intermetallic TaAg₂Cu₃ (No. 99), at 16 GPa by DFT-LDA => calculated band gap 0.00 eV